Computed values

r²SCAN predicts that a N substitutional neighboring a Se substitutional (N_Si–Se_Si) in Si (net magnetization 0 μB (q = +1), 1 μB (q = 0)) (remark: depends on the cell's size; this method missed its lab check) has an ε(+/0) − Ev of 0.71 eV and a donor ionization energy (+/0) of 0.06 eV.
DD-r2SCAN predicts that a Mg-for-Hf substitution neighboring a Ti-for-Hf substitution (Mg_Hf–Ti_Hf) in monoclinic HfO₂ (net magnetization 0 μB (q = -2), 1 μB (q = -3)) (remark: the pair isn't bound at some charges) has an ε(2-/3-) − Ev of 4.68 eV and an Ec − ε(2-/3-) of 1.90 eV.
DD-r2SCAN gives a Si-for-B substitution neighboring a Si-for-B substitution (Si_B–Si_B) in zinc-blende BN (minimum-energy configuration at every charge state) (remark: the pair may not be bound; not checked against measurements) an ε(2+/+) − Ev of 4.46 eV, a linear pressure coefficient of ε(+2/+1) − E_VBM of -1 meV/GPa and a pressure coefficient of EC − ε(+2/+1) of 5 meV/GPa.
rev-vdW-DF2 predicts that Nb on W's site beside C on S's site in free-standing monolayer 2H-WS₂ (remark: such values missed their lab check) has an ε(+/0) − Ev of -0.23 eV, a donor ionization energy (+/0) of 2.10 eV, an ε(+1/0) − E_vac of -6.16 eV, an acceptor ionization energy (0/-) of 0.61 eV, an Ec − ε(0/-) of 1.25 eV and an ε(0/-1) − E_vac of -5.32 eV.
r2SCAN+rVV10 gives OH on Se's site in free-standing monolayer GeSe (puckered) (remark: one charge is never the lowest in HSE06 (negative U); such values missed their lab check) an ε(+/0) − Ev of 0.64 eV, a donor ionization energy (+/0) of 0.97 eV, an ε(+1/0) − E_vac of -4.35 eV, an acceptor ionization energy (0/-) of 0.60 eV, an Ec − ε(0/-) of 1.01 eV and an ε(0/-1) − E_vac of -4.39 eV.
HISS gives an Al-for-Si substitution neighboring a Zr-for-Si substitution (Al_Si–Zr_Si) in α-quartz SiO₂ (overall spin moment 2 μB when the defect charge is +1, 1 μB when it is 0, metastable arrangement when it is 0) (remark: it has rearranged away from the named sites; the same atoms are lower as another defect; this method missed its lab check) an ε(+/0) − Ev of 0.96 eV and a donor ionization energy (+/0) of 8.01 eV.
HSE gives Os on Ge's site in rutile GeO2 (P42/mnm) (net spin 2 μB at charge 0 and 1 μB at charge -1) an acceptor ionization energy (0/-) of 3.73 eV and an Ec − ε(0/-) of 0.04 eV.
r2SCAN with HSE06 band edges + a polaron self-interaction correction predicts that a Cu-for-Mg substitution (Cu_Mg) in MgZn₇Se₈ (No. 216) (alloy with ordered site occupancies) (remark: less sure for a partly filled d or f shell; the host's gap may be too narrow; this method missed its lab check) has an acceptor ionization energy (0/-) of 1.28 eV and an Ec − ε(0/-) of 1.22 eV.
HSE gives interstitial O in Zn4SeS3 (P-43m) (an ordered alloy) (remark: a lower state may be missing; a charge may not be stable; the host's gap may be too narrow; this method missed its lab check) an ε(2+/+) − Ev of 0.10 eV, an Ec − ε(2+/+) of 2.93 eV, an ε(+/0) − Ev of 0.32 eV and a donor ionization energy (+/0) of 2.71 eV.
HSE predicts that an In-for-Zn substitution neighboring a vacant Zn site (In_Zn–Va_Zn) in ZnO (minimum-energy configuration at every charge state) (remark: not checked against measurements) has an ε(+/0) − Ev of 0.48 eV, a linear pressure coefficient of ε(+1/0) − E_VBM of -22 meV/GPa and a pressure coefficient of EC − ε(+1/0) of 38 meV/GPa.
HISS predicts that a Sb-for-Cd substitution (Sb_Cd) in CdTe (net magnetization 1 μB (q = +2), 0 μB (q = +1)) (remark: this method missed its lab check) has an ε(2+/+) − Ev of 0.23 eV and an Ec − ε(2+/+) of 1.62 eV.
DD-RSH-CAM gives Ta on Mg's site in MgZnO2 (Pmc21) (an ordered alloy) (remark: spin-orbit coupling matters here, and is left out; less sure for a partly filled d or f shell; the host's gap may be too wide) an ε(3+/2+) − Ev of 4.33 eV and an Ec − ε(3+/2+) of 1.41 eV.
HSE gives a F-for-O substitution neighboring a Zr-for-Al substitution (F_O–Zr_Al) in alpha-Al₂O₃ (minimum-energy configuration at every charge state) (remark: the spin is unsure; not checked against measurements) an ε(+/0) − Ev of 6.51 eV, a linear pressure coefficient of ε(+1/0) − E_VBM of 21 meV/GPa and a pressure coefficient of EC − ε(+1/0) of 30 meV/GPa.
HSE06 on r2SCAN geometries gives an interstitial metal atom, Pt, in a-SiN:H with hydrogen concentration of 20 at.% (mean of per-cell minimum-energy sites) (remark: not checked against measurements; the glass is a bond-switching model; charge or spin leaves the guest in some cells; this method may prefer other sites; the guest binds to a flaw of the glass in some cells) an ε(4+/2+) − Ev of 0.08 eV.
r2SCAN with HSE06 band edges predicts that the Pt interstitial (Ptᵢ) in cubic Sc₂O₃ (No. 206) (remark: a lower state may be missing; the guest may have taken a host atom's site; spin-orbit coupling matters here, and is left out; less sure for a partly filled d or f shell; the host's gap may be too narrow) has an ε(0/2-) − Ev of 4.43 eV and an Ec − ε(0/2-) of 1.26 eV.
r2SCAN with HSE06 band edges gives a Ni-for-Al substitution (Ni_Al) in GaAl₃P₄ (No. 215) (alloy with ordered site occupancies) (remark: not converged with the cell's size; less sure for a partly filled d or f shell; a charge may not be stable; this method missed its lab check) an ε(+/0) − Ev of 0.06 eV and a donor ionization energy (+/0) of 2.25 eV.